According to RPBE//rev-vdW-DF2, MoCl<sub>5</sub>(a) → MoCl<sub>4</sub>(a) + Cl(a) on the Mo(110) surface with a preadsorbed chlorine density of 5.3 atoms/nm² (1.12 nm² cell) (remark: the layer rearranges into a higher form than its reference, and a lower one may exist; the barrier may be too low, as DFT didn't follow the whole path; the clean surface's value is doubtful) has a TS energy shift, covered minus clean surface, gas-referenced of 2.65 eV.

At the harmonic transition-state theory on r2SCAN+rVV10//rev-vdW-DF2 level, the surface reaction RuCl2(CO)3* + Al* ⟶ RuCl(CO)3* + AlCl* on the Ru(0001) slab (remark: the same calculation in rev-vdW-DF2 missed its lab check on barriers) shows a 200 °C forward rate constant per site at unit coverages, log10(k/s⁻¹) of 9.2, a 300 °C forward rate constant per site at unit coverages, log10(k/s⁻¹) of 9.9, a 400 °C forward rate constant per site at unit coverages, log10(k/s⁻¹) of 10.3 and a log10 of the reverse rate constant in s⁻¹ at 300 °C, per site at unit coverages of 0.7.

According to ωB97X-D3(BJ), gaseous POCl⁺ (doublet, cation of: chlorooxophosphorus) has a zero point energy (ZPE) of 0.134 eV.

At the r2SCAN+rVV10 level, lithium-doped ZrO<sub>2</sub>, monoclinic P21/c polymorph, 6.25% cation-site substitution, 4.69% of O sites vacant as compensation (stress-free, one quasi-random Zr30Li2O61 cell) (remark: not checked against measurements) shows a one third of the trace of the optical dielectric tensor of 4.68.

According to r2SCAN+rVV10, monoclinic (P21/c) HfO2 with Al on 6.25% of the cation sites and compensating vacancies on 1.56% of the O sites (clamped to the polar phase's (001) plane at 0% biaxial strain, in its own lowest orientation, one quasi-random Hf30Al2O63 cell) (remark: not checked against measurements) has a relative energy with respect to the ferroelectric Pca2_1 film of -30.8 meV per formula unit.

At the RPBE on rescaled r2SCAN geometries level, a free-standing (110) slab, 0.2 nm thick, of nickel monoaluminide in Pm-3m, #221 (1 atomic layer) (remark: this method missed its lab check on elements' work functions) shows a work function Φ of 4.59 eV.

According to r2SCAN+rVV10, antipolar Pbca-ZrO<sub>2</sub> with 3.12% of the host cations replaced by silicon (stress-free, one quasi-random Zr31SiO64 cell) has a cell volume per cation of 33.44 Å³.

According to transition-state theory on rev-vdW-DF2//r2SCAN+rVV10, the etch step (*O)2SiF2 + HF(g) → (*O)SiF3 + *OH (HF breaking the Si-O back bond) on α-quartz SiO2(0001) with 9.7 geminal silanols per nm² (1.44 nm² cell) (remark: r2SCAN+rVV10 missed its lab check on barriers; a higher saddle may lie on the way) has a log10(rate/s⁻¹) per free site, from the gas at 1 Torr and 25 °C of -11.7, a log10(rate/s⁻¹) per free site, from the gas at 1 Torr and 250 °C of -5.7, a log10(rate/s⁻¹) per free site, from the gas at 1 Torr and 600 °C of -2.5, a common logarithm of the elementary-step rate constant in s⁻¹ at 25 °C, referenced to the adsorbed state of -11.4, a common logarithm of the elementary-step rate constant in s⁻¹ at 250 °C, referenced to the adsorbed state of -1.3 and a common logarithm of the elementary-step rate constant in s⁻¹ at 600 °C, referenced to the adsorbed state of 4.0.

At the ωB97X-D3(BJ) level, gaseous HfF4(NMe3)⁻ (doublet, anion of: tetrafluoro(trimethylamine)hafnium) (remark: the ion is at best metastable) shows a Hirshfeld partial charge on hafnium of 0.32 e, a q<sub>Hirshfeld</sub> per F atom of -0.34 e, a Hirshfeld charge on the trimethylamine ligand of 0.05 e, a Hirshfeld atomic spin population of hafnium of 0.92, an integrated spin density on each F atom (Hirshfeld partitioning) of 0.01 and a Hirshfeld spin population on the trimethylamine ligand of 0.05.

According to HSE, V_O with added N near the a-SiO<sub>2</sub>/a-InGaZnO<sub>4</sub> interface (model 2) (0.5 Å into the amorphous InGaZnO4 from interface 1) (remark: one site in one model) has a net spin moment of the cell at charge 0 of 1 μ_B, a d(N–Si), shortest bond of the N atom, q = 0 of 1.751 Å, an IAO partial charge on N (charge state 0) of -0.88 e and a highest Hirshfeld atomic spin density, on N, q = 0 of 0.79 μ_B.

At the optB88-vdW//rev-vdW-DF2 level, adsorbed CH<sub>2</sub>CHCH on Si-terminated tetragonal MoSi<sub>2</sub>(112) (remark: the same calculation in rev-vdW-DF2 missed its lab check) shows an E<sub>form</sub> using CH<sub>4</sub> gas and H<sub>2</sub> gas as references of 2.33 eV.

At the r²SCAN level, an O-vacancy defect near the Hf<sub>0.5</sub>Zr<sub>0.5</sub>O<sub>2</sub>(100) (orthorhombic)/Al<sub>2</sub>O<sub>3</sub> (amorphous) interface (0.7 Å into the amorphous Al2O3 from interface 1, total charge +1, reaction: H in the O vacancy → the vacancy + H on a nearby anion) (remark: one path at one site in one model; not checked against measurements) shows an E<sub>TS</sub> − E<sub>IS</sub> of 3.63 eV, an energy of the transition state relative to the final state of 0.35 eV and an energy of reaction (final minus initial state) of 3.28 eV.

According to harmonic transition-state theory on rev-vdW-DF2, the dissociation of adsorbed CH<sub>2</sub>C(CH<sub>2</sub>)O into adsorbed CH<sub>2</sub>C(CH)O and H on Cu(111) (remark: this method missed its lab check on barriers) has a lg(k<sub>fwd</sub>/s⁻¹) at 200 °C of -3.0, a lg(k<sub>fwd</sub>/s⁻¹) at 300 °C of -0.2, a lg(k<sub>fwd</sub>/s⁻¹) at 400 °C of 1.7 and a log10 of the reverse rate constant in s⁻¹ at 300 °C, per site at unit coverages of 8.1.

According to r2SCAN-D4//ωB97X-D3(BJ), the gas-phase ion-pair formation e⁻ + Fe(CO)3(NCMe) → Fe(CO)2(NCMe)⁻ + CO⁺ + e⁻ (NCMe: acetonitrile) (remark: not checked against measurements) has a thermodynamic threshold energy at 0 K of 14.43 eV.

According to r2SCAN on HSE06 geometries, Ni on Si's site in diamond cubic Si in Fd-3m (charge -1, spin 1/2, about Cs symmetry, nucleus: Si with 4 Si at 2.35 to 2.40 Å, 3.64 Å from the atom with the most spin, mean of 4 alike) (remark: not the lowest state that a search found; the ground state is unsure) has a spin density integrated over the atom's Voronoi cell of 0.020 electrons.

At the r2SCAN+rVV10 level, a vacancy of W beside a vacancy of Se in free-standing monolayer 2H-WSe2 (remark: such values missed their lab check) shows a (-1/-2) defect level above the top of the valence band of 1.84 eV, a (-1/-2) defect level below the bottom of the conduction band of -0.14 eV and a charge-state transition energy E(-1/-2) on the absolute vacuum scale of -3.50 eV.

At the GGA-PBEsol level, a 6-atom Ta cluster on bare GaN(10-10) (lowest form found, unreacted with the surface) (remark: the same calculation in r2SCAN+rVV10 missed its lab check; a larger cell may hold a lower, longer shape; rests on an intact structure that is metastable against reacting with the surface; the flat form isn't level) shows an energy released per atom when isolated adatoms aggregate into the cluster (positive if exothermic) of 0.56 eV, an energy to remove one atom from the cluster as an isolated adatom of 0.84 eV, an excess energy per atom relative to the bulk metal of 1.84 eV, an average binding energy per atom of the supported cluster, free-atom reference (positive = bound) of 7.09 eV, a binding energy relative to separate adsorbed clusters of 4 and 2 atoms (positive if bound) of 1.93 eV and a binding energy relative to separate adsorbed clusters of 3 and 3 atoms (positive if bound) of 2.32 eV.

According to r²SCAN, an O atom (bonded to 2 In and 1 Ga at 1.86 to 2.13 Å) in amorphous mixed oxide of indium, gallium and zinc in the atomic proportions 3:1:2 (defect-free, quenched sample 5) (remark: such values missed their lab check; a learned potential made the glass) has a ¹⁷O QCC (C_Q) of 4.62 MHz and an EFG tensor asymmetry of 0.42.

According to HSE06 on r2SCAN geometries, an In atom (neighbours O at 2.13, 2.19, 2.21 and 2.33 Å; H at 1.80 Å; nearest metal Zn at 3.07 Å; 1.8 Å from the defect) at interstitial H (charge -1; as H on metal; nearest metals In at 1.8 Å, In at 2.0 Å, Zn at 3.0 Å, Zn at 3.0 Å and Zn at 3.2 Å) in amorphous In-Ga-Zn oxide (In:Ga:Zn = 1:1:4) (remark: such values missed their lab check, which had only other elements; a learned potential made the glass; usually not the lowest form at this charge; includes a lasting rearrangement of the glass) has a ¹¹⁵In quadrupole coupling C_Q (eQV_zz/h) of 389 MHz and an EFG tensor asymmetry of 0.73.

At the r2SCAN+rVV10 level, one triplet O2 molecule in a-C:H with 36 at.% H (modeled as C<sub>96</sub>H<sub>54</sub>) (at one cell's bottleneck, in a ring of 26 C atoms, centred 1.43 Å from the nearest atom of the undisturbed glass, closest contact O to H 1.70 Å) (remark: the glass is a bond-switching model; the search can miss sites where the gas takes an electron or reacts) shows a hop length of 6.9 Å, a maximum net displacement of a glass atom in the jump over the barrier of 0.1 Å, a single-hop migration barrier from the shallower site (coarser settings) of 1.65 eV and a diffusion barrier of that individual hop from its more stable site, with coarser settings of 1.95 eV.

According to ωB97M-V/SMD//B3LYP-D4 with no outer waters, the aqueous [Ni(NH<sub>2</sub>OH)(H<sub>2</sub>O)<sub>5</sub>]²⁺ ion (octahedral, triplet, ligand bound by 1 amine N, protonated at O on N; ligand, in any protonation state: hydroxylamine) has a Ni–N(amino) WBI of 0.23, a smallest Ni–O(water) Wiberg bond index (WBI) of 0.16 and a largest Ni–water Wiberg bond order of 0.17.

At the rev-vdW-DF2 level, adsorbed SiCl<sub>2</sub>I on Ni/Si-terminated NiSi(111) shows a d<sub>min</sub>(Si–Ni), adsorbate Si to surface Ni of 2.19 Å, a d<sub>min</sub>(I–Si), adsorbate I to surface Si of 2.69 Å, a maximum Cl–Si bond distance in the adsorbate of 2.09 Å and an intra-adsorbate Si–I bond length of 2.75 Å.

At the r²SCAN level, the 14 O atoms (those within 4 Å of the defect) at an O vacancy holding one H (charge -1; as H on metal; the missing O was bonded to 1 In, 1 Ga and 1 Zn; nearest metals Zn at 1.9 Å, In at 2.2 Å, Ga at 2.4 Å, Ga at 3.0 Å and Ga at 3.4 Å) in amorphous mixed oxide of indium, gallium and zinc in the atomic proportions 2:1:1 (remark: not checked against measurements; a learned potential made the glass; metals trap two of the electrons, and in HSE06 such forms are almost never as stable as charge +1; includes a lasting rearrangement of the glass; without the cell's charged background, about 0.2 eV higher per unit of positive charge) shows an average initial-state O 1s BE shift vs. the same atoms in the defect-free cell of -0.17 eV.

According to one-shot HSE06 on r2SCAN+rVV10 orbitals and geometries, a free-standing (111) film of 5 cation layers cut from monoclinic (P21/c) HfO2 (with 4 × (O replaced by NH) on each face per 49 Å² cell) (remark: not checked against measurements; sensitive to the arrangement of H; the k-mesh can miss a band edge) has an average bulk-based EA of the two surfaces of 0.64 eV.

According to r2SCAN+rVV10, the etch step F2(g) → F (on 1 O and 1 Ti) + F (on 1 Ti) (F2 breaking its F-F bond) on bare tetragonal SrTiO3(001), TiO2-ended (1.21 nm² cell) (remark: not checked against measurements) has a product energy with respect to the separated reactants of -3.38 eV.

At the HSE level, interstitial H near the interface of pseudomorphic Al0.25Ga0.75N on GaN(0001) (5.3 Å into the GaN from interface 1, the Ga face, (0001), of GaN against Al0.25Ga0.75N, bonded to 1 N at charge +1, bonded to 3 Ga at charge -1) (remark: one site in one model) shows a net spin moment of the cell at charge +1 of 0.00 μ_B, a d(H–N), shortest bond of the H atom, q = +1 of 1.005 Å and an IAO partial charge on H (charge state +1) of 0.24 e.

According to harmonic transition-state theory on r2SCAN+rVV10//rev-vdW-DF2, SiHI<sub>2</sub>* → SiI<sub>2</sub>* + H* on the Si-terminated tetragonal WSi<sub>2</sub>(112) surface (remark: the same calculation in rev-vdW-DF2 missed its lab check on barriers; no saddle, as the path falls straight to the products) has a lg(k<sub>fwd</sub>/s⁻¹) at 200 °C of 8.9, a lg(k<sub>fwd</sub>/s⁻¹) at 300 °C of 9.4 and a lg(k<sub>fwd</sub>/s⁻¹) at 400 °C of 9.8.

According to HSE, a N interstitial (N<sub>i</sub>) in cubic boron nitride (in its lowest form at each charge) (remark: not checked against measurements) has a defect relaxation volume for q = 0 of 10.5 Å³, a biaxial strain coefficient of the defect formation energy ((001) plane, tensile positive), lowest value over all orientations, charge state 0 of -630 meV/%, a biaxial strain coefficient of the defect formation energy ((001) plane, tensile positive), highest value over all orientations, charge state 0 of -146 meV/%, a strain sensitivity of the defect formation energy under [110] uniaxial tensile stress, signed minimum over orientations (q = 0) of -318 meV/% and a maximum ∂E<sub>form</sub>/∂ε over orientations, uniaxial tension along [110] with lateral relaxation, charge state 0 of -73 meV/%.

According to DD-PBE0 on HSE06 geometries, the C-O pair (C<sub>Si</sub>–O<sub>i</sub>) in β-trisilicon tetranitride (charge -1, spin 1/2, about C1 symmetry, nucleus: Si with 4 N at 1.71 to 1.75 Å, 1.71 Å from the atom with the most spin) (remark: this charge is never the stable one) has a spin density integrated over the atom's Voronoi cell of 0.008 electrons.

At the HSE level, the F-H pair (F<sub>i</sub>–H<sub>i</sub>) in baddeleyite (zirconium(IV) oxide) (charge -1, spin 1/2, about C1 symmetry, nucleus: Zr with 7 O at 2.06 to 2.28 Å, 3.34 Å from the atom with the most spin) (remark: hardly checked against measurements for such a metal; this charge is never the stable one; much of the isotropic part may be the PAW potential's error; the isotropic part is numerically unsure by about 3 MHz; the orbital term is left out, and may be large; the isotropic part lacks core polarization) shows a ⁹¹Zr principal hyperfine coupling constant of smallest magnitude of 5.21 MHz, an intermediate-magnitude principal value of the ⁹¹Zr hyperfine tensor of 8.07 MHz and a zirconium-91 principal hyperfine coupling (largest in magnitude) of 9.10 MHz.

At the r2SCAN+rVV10 level, Hf<sub>0.5</sub>Zr<sub>0.5</sub>O<sub>2</sub>:Ga,Sc (antipolar Pbca, Ga = 3.12% of cations, Sc = 3.12% of cations, compensating V_O = 1.56% of O sites) (stress-free, one quasi-random Hf15Zr15GaScO63 cell) shows an effective CN of Ga of 5.0, an average bond distance of Ga to its bonded neighbors of 1.966 Å, an effective CN of Hf of 6.8, an average bond distance of Hf to its bonded neighbors of 2.133 Å, an effective CN of Zr of 6.7 and an average bond distance of Zr to its bonded neighbors of 2.141 Å.

According to r2SCAN+rVV10//rev-vdW-DF2, the reaction Sc(cyclo[CCHCHCHCH])(Cp)* → Sc(Cp)* + cyclo[CCHCHCHCH]* on Al/Sc-terminated Al3Sc(111) (remark: the same calculation in rev-vdW-DF2 missed its lab check; DFT didn't follow the whole path) has a forward activation barrier from the adsorbed reactant of 1.13 eV.